Calculated properties

Task: estimate the r2SCAN+rVV10 result for a neutral S atom on As's site in (111)A-oriented GaAs with a clean 2×2 surface (1.66 nm² slab cell) (remark: this method missed its lab check; may include the trapping of the dopant's carrier).
Answer: E_seg (layer 6 → layer 2, threefold site), negative if favorable -0.60 eV and ΔE(6→4), negative when favorable -0.10 eV